First-principles data

r2SCAN+rVV10 predicts that monoclinic Zr2SeS3 (space group C2/m) has an elastic constant (C11) of 40.3 GPa, an elastic constant (C12) of 18.3 GPa, an elastic constant (C13) of 40.8 GPa, an elastic constant (C22) of 131 GPa, an elastic constant (C23) of 18.9 GPa and an elastic constant (C33) of 57.8 GPa.
DFT (r2SCAN) gives Pd3Ge (space group Cmcm) an energy of formation of -0.4 eV per atom.
DFT (r2SCAN) predicts that tetragonal Au7ZnAl2 (space group I4/mmm) has an interband ε2 (3 eV) of 5.8 and an interband ε2 (5 eV) of 4.4.
r2SCAN+rVV10 predicts that tetragonal Cd5PoS4 (space group I-4m2) has a calculated band gap of 0.2 eV.
DFT (r2SCAN) gives cubic ScTiNi4 (space group F-43m) a field gradient Vzz (Sc) of 0.00 ×10²¹ V/m², a field gradient Vzz (Ti) of 0.00 ×10²¹ V/m², a field gradient Vzz (Ni) of -3.40 ×10²¹ V/m², a field gradient's asymmetry (Ni) of 0.00, a quadrupole coupling size (Ni) of 13.3 MHz and a highest NQR line (Ni) of 6.66 MHz.
DFT (r2SCAN) predicts that orthorhombic Ta6Nb5Au (space group Immm) has a permittivity at 633 nm (ε1) of -10 and a permittivity at 633 nm (ε2) of 22.
hybrid DFT (HSE06) predicts that orthorhombic Sr2CaAlO4F (space group Fmmm) has a calculated least direct gap of 6.49 eV and a calculated band gap with spin-orbit coupling of 6.10 eV.
r2SCAN+rVV10 shifted to the HSE06 gap gives tetragonal Zn5In2Te8 (space group I-4m2) a refractive index at 589 nm (across c) of 3.25 and a refractive index at 589 nm (along c) of 3.18.
DFT (r2SCAN) predicts that tetragonal Ca2Pt7AlAs3 (space group I-4m2) has a states at the Fermi level per eV per atom of its element (Ca 3d) of 0.13, a states at the Fermi level per eV per atom of its element (Pt 5d) of 0.33, a states at the Fermi level per eV per atom of its element (Al 3p) of 0.078, a states at the Fermi level per eV per atom of its element (As 4s) of 0.025 and a states at the Fermi level per eV per atom of its element (As 4p) of 0.33.
DFT (r2SCAN) gives ScCuSi (space group P63/mmc) an energy of formation of -0.7 eV per atom.
r2SCAN+rVV10 predicts that triclinic C18H26N6O10 (space group P-1) has a calculated least direct gap of 3.74 eV.
DFT (r2SCAN) gives tetragonal MgPd4Zn2Sn (space group P4/mmm) a states at the Fermi level of 0.34 per eV per atom.